First-principles data

Compound; System; Functional; Remark; Result
amorphous HfO2 between Ti3AlC(001) electrodes; "Al atom (bonded to 7 Ti at 2.64 to 2.84 Å, 1 Al at 2.83 Å and 1 Hf at 3.12 Å; bonded to the added Al; in the electrode's outer plane) at Al on Ti's site (in the electrode's outer plane) in a stack"; PBEsol ΔSCF on r2SCAN geometries; "atoms' shifts narrowly missed their lab check; one small model of the interface; the stack's own moments are left out"; Al 2p BE (vs. E_F, calibrated to one measured line) 72.04 eV
gaseous SiI(NMe2)3; name: tris(dimethylamino)iodosilane; ωB97X-D3(BJ); -; zero-point vibrational energy (ZPVE) 6.860 eV
substitutional N at the O site in amorphous InGaZnO4; at an O site originally bonded to Ga at 1.93 Å, Zn at 1.95 Å, Ga at 1.97 Å; r2SCAN; "a learned potential made the glass; not checked against measurements, and a related check on crystals missed; a single hole may be bound too weakly; one site in one model; includes a lasting rearrangement of the glass"; effective U parameter (correlation energy) 0.91 eV
the gas-phase reaction Al(NEt2)3 → Al(NHEt)(NEt2)2 + C2H4; -; ωB97M(2)//PBE0-D3(BJ); not checked against measurements; 298 K reaction enthalpy 73.3 kJ mol⁻¹
monoclinic HfO2; magnesium dopant on a hafnium site (MgHf), charge -1, spin 1/2, about C1 symmetry, nucleus: O with 2 Hf at 1.98 to 2.06 Å and 1 Mg at 2.02 Å, 2.78 Å from the atom with the most spin; r2SCAN on HSE06 geometries; this charge is never the stable one; "nuclear quadrupole coupling constant of ¹⁷O 1.00 MHz; net unpaired spin inside the atomic Voronoi polyhedron 0.037 electrons"
(2×2) phase of fcc-site O on Ir(111) at 1/4 ML coverage; "Al atom (in CH3Al; bonded to C, and to O and 2 Ir of the surface) of reacted AlHMe2 (split into CH3Al (on Ir and O), H (on Ir) and CH3 (on O)), surface concentration Γ = 0.98 nm⁻²"; r2SCAN ΔSCF on r2SCAN+rVV10 geometries; "not checked against measurements; other products may be lower"; "core-level Al 2p3/2 binding-energy shift (relative to Al bonded to H and 2 C in gaseous AlHMe2, after adding the adsorbate-free surface's work function) -1.50 eV; initial-state part of the Al 2p3/2 shift (relative to Al bonded to H and 2 C in gaseous AlHMe2, after adding the adsorbate-free surface's work function) 1.47 eV; final-state (screening) part of the Al 2p3/2 shift (relative to Al bonded to H and 2 C in gaseous AlHMe2, after adding the adsorbate-free surface's work function) -2.97 eV"
α-cristobalite SiO2(101) with 4.9 single silanols per nm²; "reaction Mg-O-H* + Hf(NMe2)4 → Mg-O-Hf(NMe2)3* + HNMe2 (next cycle's ligand exchange; following O-H* + MgCp2 → O-Mg(C5H5)* + CpH and then O-Mg(C5H5)* + H2O → O-Mg(OH)* + CpH; the grafted Mg is bonded to two O and one OH of the surface), 1.63 nm² cell"; ωB97M-V//r2SCAN+rVV10; "r2SCAN+rVV10 missed its lab check on barriers; a barrierless path may exist; a lower path may exist; the reference surface relaxed to a lower form"; "E_TS relative to separated reactants -1.12 eV; E_b,rev referenced to the adsorbed products 1.20 eV; ΔE‡_overall, largest rise from any state to a subsequent one, desorption step included 1.28 eV"
gas-phase proton-transfer reaction Nb(CH3)3Cl2 + HCl → Nb(CH3)2Cl3 + CH4; -; CCSD(T)//ωB97X-D3(BJ); "the same calculation in ωB97M-V missed its lab check on activation energies; its basis overbinds saddles with such heavy atoms, so the barrier is probably too low"; ΔH‡ (298 K, singlet path, vs. separated reactants) 36.0 kJ mol⁻¹
O vacancy near the SiO2/4H-SiC(11-20) interface; 2.0 Å from interface 1 in a-SiO2, coordinated by 2 Si; r2SCAN; "one site in one model; one charge is only metastable; the same calculation in HSE06 missed its lab check"; "thermodynamic charge-state transition energy (+2/+1) measured from the valence band top of 4H-SiC -0.42 eV; thermodynamic charge-state transition energy (+2/0) measured from the valence band top of 4H-SiC -0.37 eV; thermodynamic charge-state transition energy (+1/0) measured from the valence band top of 4H-SiC -0.32 eV"
wurtzite GaN with Gd on 16.7% of the cation sites; stress-free, one quasi-random Ga40Gd8N48 cell; r2SCAN; not checked against measurements; longitudinal acoustic velocity along c (open circuit) 6.73 km s⁻¹
TiCl4 adsorbed on bare In0.5Ga0.5As(110); coverage 0.69 per nm², intact; ωB97M-V//r2SCAN+rVV10; "the same calculation in r2SCAN+rVV10 missed its lab check; the alloy is an ordered stand-in"; electronic adsorption energy ΔE_ads, exothermic negative -1.07 eV
gaseous SnHI2; name: hydridodiiodotin; ωB97M-V//ωB97X-D3(BJ); -; "contribution of tin 5p atomic orbitals to the molecular orbital that loses an electron on vertical ionization 37 %; contribution of iodine 5p atomic orbitals to the molecular orbital that loses an electron on vertical ionization 36 %; contribution of tin 5s atomic orbitals to the molecular orbital that loses an electron on vertical ionization 17 %; contribution of hydrogen 1s atomic orbitals to the molecular orbital that loses an electron on vertical ionization 7 %; RMS radius of the orbital vacated by vertical ionization 2.3 angstrom"